Calculated properties

- AlN (wurtzite), Si content 6.25% of cation sites, compensating cation vacancies 2.08% of cation sites, (0001) film at 0% biaxial strain, one quasi-random Al44Si3N48 cell, uniform polarization reversal through the layered hexagonal structure: HSE06 on r2SCAN+rVV10 geometries calculated bandgap (at the transition state) 4.65 eV